Task: estimate the DFT (r2SCAN) result for the Fe-Ni-Pd compound FeNiPd in I4mm, #107.
Answer: formation energy -0.07 eV per atom

Task: estimate the DFT (r2SCAN) result for the Mg-Co compound Mg₂Co₃ in C2/m, #12.
Answer: formation energy 0.04 eV per atom